First-principles data

Within r2SCAN meta-GGA, Th2FeReB8 (Amm2) is found to have a DOS near EF (about ±0.4 eV) of 0.214 states/eV per atom, a spin polarisation in the vicinity of the Fermi level of -19.88 %, a largest single-site spin moment (m_max) of 2.392 μ_B and an alloy formation enthalpy from the Cmmm parent compounds ThReB4 and ThFeB4 of -10.69 meV atom⁻¹.
Within GGA-PBEsol, Al2LaGe2 (P-3m1) (ε_biaxial = -1.5%, strain plane (0001)) is found to have a DOS near EF (about ±0.4 eV) of 0.358 states/eV per atom.
Sr_Sc in Cu4ScY3 (Im-3m) (substitution level 1/4) was studied in revPBE, where its DOS near EF (about ±0.4 eV) equals 0.748 states/eV per atom.
Within LAK, TaW2 (P-3m1) is found to have a DOS near EF (about ±0.4 eV) of 0.492 states/eV per atom.
Neutral V_Ta (site 1 of 2) in NbTaN2 (Cm) (supercell of 24 atoms) was studied in LAK, where its DOS near EF (about ±0.4 eV) equals 0.181 states/eV per atom.
Within AM05, Cu_Ru in zirconium ruthenium phosphide (ZrRuP) (P31m) (substitution level 1/9) is found to have a DOS near EF (about ±0.4 eV) of 0.512 states/eV per atom.
Sn substituting for Pt (next to 6 Se) in Pt3S2Se4 (P-3m1) (1 in 12) was studied in r2SCAN+rVV10, where its DOS near EF (about ±0.4 eV) equals 0.168 states/eV per atom.
Within GGA-PBEsol, W_Hf in GaHf2Sb3 (P-4m2) (12.5% W substitution) is found to have a DOS near EF (about ±0.4 eV) of 0.338 states/eV per atom.
Within WC, B substituting for C (site 2 of 2) in HfTa2C3 (Immm) (16.7% B) is found to have a DOS near EF (about ±0.4 eV) of 0.277 states/eV per atom.
Pb substituting for Nb in VNbCN (P3m1) (25% Pb) was studied in revPBE, where its DOS near EF (about ±0.4 eV) equals 0.511 states/eV per atom.
Al_Ge in AuLaGe (P6_3mc) (25% Al substitution) was studied in PBE+D3(BJ), where its DOS near EF (about ±0.4 eV) equals 0.405 states/eV per atom.
Within GFN1-xTB (tight binding), As substituting for S (site 5 of 6) in WTiMoS6 (P3m1) (4.17% As) (remark: doubtful: it relaxed to a cell whose proportions differ from the given one's by over 8%) is found to have a DOS near EF (about ±0.4 eV) of 0.547 states/eV per atom.
VCa3CAs2 (P-6m2) was studied in GGA-PBE, where its DOS near EF (about ±0.4 eV) equals 0.588 states/eV per atom, its spin polarisation in the vicinity of the Fermi level equals 24.00 % and its largest single-site spin moment (m_max) equals 2.457 μ_B.
Within GGA-PBE, a neutral C interstitial in TiMo6 (P-1) (28-atom cell) is found to have a DOS near EF (about ±0.4 eV) of 0.619 states/eV per atom.
Within DFT-LDA, WAs(10-10) (P6_3mc) (5.2 Å thick) is found to have a DOS near EF (about ±0.4 eV) of 0.688 states/eV per atom.
Nb_Ti in rock-salt titanium(III) nitride (substitution level 1/16) was studied in DFT-LDA, where its DOS near EF (about ±0.4 eV) equals 0.416 states/eV per atom.
Neutral In_Sn in SnInAg6 (P4/mmm) (supercell of 32 atoms) was studied in GGA-PBEsol, where its DOS near EF (about ±0.4 eV) equals 0.312 states/eV per atom.
Pt2LaSi (R-3m) was studied in GGA-PBE, where its DOS near EF (about ±0.4 eV) equals 0.483 states/eV per atom.
Al_Mo (site 1 of 3) in Mo3NbS8 (Pmm2) (substitution level 1/6) was studied in DFT-LDA (remark: doubtful), where its DOS near EF (about ±0.4 eV) equals 0.479 states/eV per atom.
Within GGA-PBEsol, neutral V_Ti in Ga2ZnTi (P4/mmm) (supercell of 32 atoms) is found to have a DOS near EF (about ±0.4 eV) of 0.368 states/eV per atom.
Within r2SCAN meta-GGA, a neutral Y vacancy in YAl2 (Fd-3m) (24-atom cell) is found to have a DOS near EF (about ±0.4 eV) of 0.423 states/eV per atom.
Within r2SCAN meta-GGA, P_C (site 2 of 3) in Ti8C5 (R-3m) (substitution level 1/10) is found to have a DOS near EF (about ±0.4 eV) of 0.466 states/eV per atom.
Within vdW-DF, a neutral Mo-on-Ru antisite in V2MoRu (Fm-3m) (32-atom cell) is found to have a DOS near EF (about ±0.4 eV) of 0.604 states/eV per atom.
nickel monoaluminide (NiAl) (R-3m) was studied in GGA-PBE, where its DOS near EF (about ±0.4 eV) equals 0.513 states/eV per atom.
Within WC, Ga4P3N (P-43m) (remark: doubtful) is found to have a DOS near EF (about ±0.4 eV) of 0.042 states/eV per atom.
Au5Cd8 (I-43m) was studied in r2SCAN+D3(BJ) (remark: doubtful), where its DOS near EF (about ±0.4 eV) equals 0.216 states/eV per atom.
Neutral V_Hf in TaHf2C3 (P-3m1) (supercell of 24 atoms) was studied in GGA-PBEsol, where its DOS near EF (about ±0.4 eV) equals 0.282 states/eV per atom.
Within r2SCAN meta-GGA, Ga_Fe in FeNi3 (P4/mmm) (25% Ga doping, +2.4% biaxial strain in the (001) plane) is found to have a DOS near EF (about ±0.4 eV) of 0.585 states/eV per atom, a spin polarisation in the vicinity of the Fermi level of -47.53 %, a total spin moment per cell of 16.75 μ_B and a largest single-site spin moment (m_max) of 3.149 μ_B.
Within GGA-PBE, MnCoP (Pnma) is found to have a DOS near EF (about ±0.4 eV) of 0.510 states/eV per atom, a spin polarisation in the vicinity of the Fermi level of -16.88 % and a largest single-site spin moment (m_max) of 2.536 μ_B.
Neutral V_Ni in nickel disilicide (NiSi2) (Fm-3m) (supercell of 24 atoms) was studied in DFT-LDA, where its DOS near EF (about ±0.4 eV) equals 0.302 states/eV per atom.
Within GGA-PBEsol, Lu_Gd in CaCu5-type Co5Gd (substitution level 1/6) (remark: not the ground state) is found to have a DOS near EF (about ±0.4 eV) of 1.462 states/eV per atom, a spin polarisation in the vicinity of the Fermi level of -63.91 %, a total spin moment per cell of 76.15 μ_B and a largest single-site spin moment (m_max) of 6.771 μ_B.
titanium(IV) telluride (TiTe2) (C2/m) was studied in r2SCAN+rVV10, where its DOS near EF (about ±0.4 eV) equals 0.413 states/eV per atom.